First-principles data

## lithium lead protactinium chloride (Li₂PbPaCl₈) in P1̄, #2
r²SCAN+rVV10 shifted to the HSE06 gap results
refractive index in the long-wavelength limit: 1.74
high-frequency dielectric constant: 3.03
real part of the complex refractive index at 589 nm: 1.77
birefringence Δn at long wavelengths: 0.068
birefringence at 589 nm: 0.074
Abbe number V_d: 40